Computed values

transition-state theory on rev-vdW-DF2//r2SCAN+rVV10 predicts that the reaction Cl* + AlMe2* → AlMe2Cl (ligand's removal by a reducing agent's fragment; following AlMe2Cl → AlMe2* + Cl*; the grafted Al is bonded to four W of the surface) on bare W(110) surface (1.13 nm² slab cell) (remark: not checked against measurements; the products lie above the transition state; the starting surface has a lower form) has a log10 of the rate constant of crossing the barrier in s⁻¹ (100 °C) of 7.2, a log10 of the rate constant of crossing the barrier in s⁻¹ (200 °C) of 8.2, a log10 of the rate constant of crossing the barrier in s⁻¹ (300 °C) of 9.0 and a log10 of the rate constant of crossing the barrier in s⁻¹ (400 °C) of 9.4. HSE predicts that a complex of a chlorine-for-oxygen substitution and a calcium-for-gallium substitution in β-Ga<sub>2</sub>O<sub>3</sub> (C2/m) (charge +2, spin 1, on the Ga site with 4 O at a mean 1.84 Å and the O site with 3 Ga at a mean 1.91 Å, about C1 symmetry, nucleus: O with 2 Ga at 1.89 to 2.00 Å and 1 Ca at 2.18 Å, with the most spin) has an isotropic ¹⁷O hyperfine coupling a of -26.6 MHz, an axial ¹⁷O hyperfine coupling b (A∥ = a + 2b) of -62.6 MHz, a quadrupole coupling eQVzz/h of ¹⁷O of -13.2 MHz, a field-gradient asymmetry η of 0.62, a net spin on the atom (in its Voronoi cell) of 0.826 electrons and a net s spin on the atom (in its PAW sphere) of 0.013 electrons. RPBE gives Au_4 on clean RuAl(110) (prior to any reaction with the substrate) (remark: the same calculation in r2SCAN+rVV10 missed its lab check; a larger cell may hold a lower, longer shape) an energy of the heaped or upright form less the flat-lying form of 0.43 eV. harmonic transition-state theory on optB88-vdW//rev-vdW-DF2 predicts that the decomposition of surface-bound Ni(CO)<sub>2</sub> to surface-bound Ni(CO) and CO on aluminum-terminated NiAl(100) (remark: the same calculation in rev-vdW-DF2 missed its lab check on barriers) has a log10 of the forward rate constant in s⁻¹ (200 °C) of 6.0, a log10 of the forward rate constant in s⁻¹ (300 °C) of 7.2, a log10 of the forward rate constant in s⁻¹ (400 °C) of 8.0 and a log10 of the backward rate constant in s⁻¹ (300 °C, per site at unit coverages) of 4.9. HSE06 ΔSCF on r2SCAN geometries gives an In atom (neighbours O at 2.08, 2.08, 2.11, 2.12 and 2.24 Å; nearest metal Ga at 2.91 Å; 2.49 Å from the defect) at an O vacancy (charge +2; the missing O was bonded to 2 In and 1 Ga; nearest metals Ga at 2.2 Å, In at 2.5 Å, Ga at 2.5 Å, In at 2.9 Å and In at 3.5 Å) in amorphous In-Ga mixed oxide with a molar In-to-Ga ratio of 1:2 (remark: not checked against measurements; a learned potential made the glass; without the cell's charged background, about 0.2 eV higher per unit of positive charge) a core-level In 3d binding-energy shift (relative to its element's mean in the defect-free film) of -0.16 eV. GGA-PBEsol predicts that the band of the rock of CH3 bonded to N (the 2nd highest in wavenumber of 3 such; 2 modes per cell) at the reacting site after the step O-Mo(NMe2)3* → O-MoH(NMe2)2* + MeN=CH2 (earlier: Mo(NMe2)4 binds at O-H and loses NMe2 as HNMe2) on α-cristobalite SiO2(101) with 4.9 single silanols per nm² (1.6 nm² cell) (remark: such values missed their lab check in r2SCAN+rVV10; the product may have lower forms) has a harmonic wavenumber (intensity-weighted mean) of 1083 cm-1. PBEsol on rescaled r2SCAN geometries gives a free-standing 1.17 nm thick (110) film of Nb (Im-3m) (5-atomic-layer slab, ordered O adsorption on the top side at a coverage of 6.4 × 10¹⁴ atoms/cm²) a density of states at the Fermi level (per atom of the conductor) of 1.31 states/(eV atom). binary-encounter-Bethe (BEB) theory on Hartree-Fock orbitals with an ωB97M-V threshold gives gaseous POF2 (name: difluorooxophosphorus) (remark: this method missed its lab check) a peak total electron-impact ionization cross section of 5.41 Å². ωB97X-D3(BJ) predicts that the gas-phase protolysis Ni(CH2CHCH2)Cp + HN(CH3)2 → Ni(N(CH3)2)Cp + CH3CHCH2 has a Ni-N distance (new bond in the first product) of 1.79 Å, a Ni-N Mayer bond order (new bond in the first product) of 1.02, a Hirshfeld charge on the Ni in the first product of 0.25 e, a H-C distance (new bond in the second product) of 1.10 Å and a H-C Mayer bond order (new bond in the second product) of 0.96. r²SCAN gives Rh (Fm-3m) (under [211] uniaxial tensile stress) (remark: run without spin, though a magnetic state lies lower at the highest stress; past the first instability in r2SCAN) a strain energy (at 10% tensile strain) of 135.9 meV/atom, a strain energy (at 12.5% tensile strain) of 193.7 meV/atom, a strain energy (at 15% tensile strain) of 253.2 meV/atom and a strain energy (at 17.5% tensile strain) of 311.2 meV/atom. DD-PBE0 on HSE06 geometries gives B on Al's site next to Sc on Al's site in wurtzite AlN (P63mc) (charge -1, spin 1/2, about C1 symmetry, nucleus: Sc with 5 N at 2.08 to 2.86 Å, part of the defect and with the most spin) (remark: transition-metal guests' couplings missed their lab check; the orbital term is left out, and may be large) an isotropic ⁴⁵Sc hyperfine coupling a of 34.7 MHz and an axial ⁴⁵Sc hyperfine coupling b (A∥ = a + 2b) of 20.4 MHz. ωB97M-V/C-PCM//B3LYP-D4 predicts that H<sub>3</sub>PO<sub>4</sub>-assisted hydrolysis of the Si–O bond in the SiO<sub>2</sub> cluster model Si(OH)<sub>3</sub>-OSi(OSiH<sub>3</sub>)<sub>3</sub> in aqueous solution (associative attack at 1 molar etchant, with 3 more water molecules included explicitly) (remark: this method missed its lab check) has a Gibbs energy of the reactant complex relative to the separated reactants (25 °C) of 10.4 kJ/mol, a Gibbs energy of the first transition state relative to the separated reactants (Si-O forms, 25 °C) of 63.8 kJ/mol, a Gibbs energy of the intermediate relative to the separated reactants (adduct, 25 °C) of 52.5 kJ/mol, a Gibbs energy of the second transition state relative to the separated reactants (Si-O breaks and 2 H transfers, 25 °C) of 62.4 kJ/mol and a Gibbs energy of the product complex relative to the separated reactants (25 °C) of 32.0 kJ/mol. optB88-vdW//rev-vdW-DF2 gives HCN* → CH* + N* on Si/Ti-terminated Ti<sub>5</sub>Si<sub>3</sub>(0001) (remark: not checked against measurements; the program warned about an electronic state; an adsorbed atom has sunk below the surface) a reaction energy (each species adsorbed separately) of -2.29 eV. LAK ΔSCF on r2SCAN geometries predicts that a Zn atom (neighbours O at 1.83, 1.89 and 1.94 Å; nearest metal Zn at 2.65 Å; 2.32 Å from the defect) at an O vacancy (charge +2; the missing O was bonded to 2 In and 2 Zn; nearest metals Zn at 2.3 Å, Zn at 2.4 Å, In at 2.4 Å, In at 2.7 Å and Zn at 2.9 Å) in amorphous In-Zn mixed oxide with a molar In-to-Zn ratio of 1:5 (remark: not checked against measurements; a learned potential made the glass; without the cell's charged background, about 0.2 eV higher per unit of positive charge) has a core-level Zn 2p binding-energy shift (relative to its element's mean in the defect-free film) of 0.53 eV. RPBE on r2SCAN geometries predicts that Sn_Ta in a-Ni<sub>50</sub>Ta<sub>50</sub> (mean of the per-site values) (remark: not checked against measurements; a learned potential made the glass; only 2 sites gave a value) has a substitution energy (against bulk Sn and bulk Ta) of 0.18 eV. DD-RSH-CAM gives a tungsten-for-cadmium substitution in cubic CdTe a distance from the W atom to its nearest neighbour, Te (charge +2) of 2.62 Å, a displacement of the W atom from the lattice site (charge +2) of 0.06 Å, a distance from the W atom to its nearest neighbour, Te (charge +1) of 2.69 Å and a displacement of the W atom from the lattice site (charge +1) of 0.10 Å. HSE gives a complex of a silicon-for-hafnium substitution and a magnesium-for-hafnium substitution in m-HfO<sub>2</sub> (charge -1, spin 1/2, about C1 symmetry, nucleus: O with 1 Si at 1.83 Å and 2 Hf at 2.10 to 2.11 Å, 2.47 Å from the atom with the most spin) (remark: this charge is never the stable one) an isotropic ¹⁷O hyperfine coupling a of -3.23 MHz, an axial ¹⁷O hyperfine coupling b (A∥ = a + 2b) of -3.27 MHz, a quadrupole coupling eQVzz/h of ¹⁷O of -2.90 MHz, a field-gradient asymmetry η of 0.84, a net spin on the atom (in its Voronoi cell) of 0.017 electrons and a net s spin on the atom (in its PAW sphere) of 0.001 electrons. rev-vdW-DF2 gives Al(hfac)I2 adsorbed on Al/Cu-terminated θ-CuAl2(101) (hfac: hexafluoroacetylacetonate) (remark: some starts fell apart, so it may be short-lived) a shortest bond from adsorbate Al to surface Cu of 2.57 Å, a shortest bond from adsorbate Al to surface Al of 2.75 Å, a shortest bond from adsorbate I to surface Al of 2.68 Å, a shortest bond from adsorbate O to surface Al of 1.79 Å, a shortest bond from adsorbate C to surface Cu of 2.09 Å and a longest Al-I bond length within the adsorbate of 2.97 Å. rev-vdW-DF2//r2SCAN+rVV10 predicts that the reaction As (adatom) + Sb (top layer) → As (top layer) + Sb (adatom) (incorporation of an adatom) on clean (110)-oriented GaSb surface (1.58 nm² slab cell) (remark: not checked against measurements; includes a rearrangement of the surface) has an incorporation energy (negative if favourable) of -0.25 eV. detailed balance with unit sticking on rev-vdW-DF2 predicts that Al(C2H5)2F adsorbed on Al-terminated Ni2Al3(10-11) (remark: this method missed its lab check on binding energies) has a log10 of the desorption rate constant in s⁻¹ (200 °C) of -1.8, a log10 of the desorption rate constant in s⁻¹ (300 °C) of 1.6 and a log10 of the desorption rate constant in s⁻¹ (400 °C) of 4.0. binary-encounter-Bethe (BEB) theory on G0W0 levels//ωB97X-D3(BJ) gives gaseous LiCl (name: lithium chloride) (remark: not checked against measurements) a total electron-impact ionization cross section at 10 eV of 0.0242 Å², a total electron-impact ionization cross section at 12 eV of 0.891 Å², a total electron-impact ionization cross section at 15 eV of 2.22 Å², a total electron-impact ionization cross section at 20 eV of 3.81 Å², a total electron-impact ionization cross section at 30 eV of 5.53 Å² and a total electron-impact ionization cross section at 50 eV of 6.46 Å². r2SCAN+rVV10 gives Pd (isolated adatom) on TaN (cubic phase, bare (100) surface, distorted) (prior to any reaction with the substrate) (remark: this method missed its lab check; the slab's magnetism may be an artefact; a soft, vacancy-free slab, unlike the real crystal) a binding energy against the free atom (positive if bound) of 3.34 eV. r2SCAN+rVV10 gives the band of the antisymmetric C-H stretch of CH3 bonded to N (3 modes per cell) at the reacting site after the step O-H* + Hf(NMe2)4 → O-Hf(NMe2)3* + HNMe2 on (111) surface of MgO, hydroxylated with 13.1 bridging OH per nm² (lateral cell size 0.9 nm²) (remark: such values missed their lab check in r2SCAN+rVV10; the product may have lower forms) a harmonic wavenumber of the band's lowest mode of 3043 cm-1 and a harmonic wavenumber of the band's highest mode of 3067 cm-1. HSE06-D3(BJ)//r2SCAN+rVV10 predicts that the reaction Cu(SMe2)* + SMe2(g) → Cu(SMe2)2* at a top Cu atom (originally bonded to 3 Cl) on (110)-oriented CuCl surface (lateral cell area of 1.60 nm²) (remark: not checked against measurements; the whole slab distorted, so it may not be the real surface) has a reaction energy of the ligand's uptake of -0.84 eV.